First-principles data

According to DFT (PBE), AlGa5N4P2 (space group #156) has an energy of formation of -0.33 eV per atom. At the DFT (PBEsol) level, a sheet of HfSnS4 (on the lattice of TiSnS4) shows an ionization potential of 6.37 eV. According to DFT (PBEsol), AsB2GaSb2 (space group #44) has a lowest optical phonon at the zone centre (negative if imaginary) of 86.11 cm⁻¹. At the DFT (PBEsol) level, Sc3InGa2N6 (space group P3m1) shows a calculated smallest direct gap of 1.272 eV. According to DFT (PBEsol), Ge3N8Zr3 (space group #44) has an energy of formation of -0.70 eV per atom. According to PET-OMat-S (machine-learned potential), Ni2Co5Pt3 (space group P3m1) has a lowest optical phonon at the zone centre (negative if imaginary) of 15.91 cm⁻¹. At the SevenNet-l3i5 (machine-learned potential) level, Cu2ScGaO4 (space group P-3m1) shows an elastic constant C44 of 24.86 GPa. According to HSEsol, Bi2O6TiZn (space group #146) has a calculated band gap of 3.94 eV. According to DFT (PBE), LuTaYZr (space group #25) has a calculated band gap of 0.00 eV. At the r2SCAN meta-GGA level, W3NbO8 (space group P2/m) shows a density of states within about 0.4 eV of the Fermi level of 0.340 states/eV per atom. According to DFT-LDA, tetragonal OPb has a hole mass (harmonic mean over directions) of 3.253 m_e. According to MEAM (force field), Fe2MnNi3 (space group #12) has a volume of 11.5 Å³ per atom.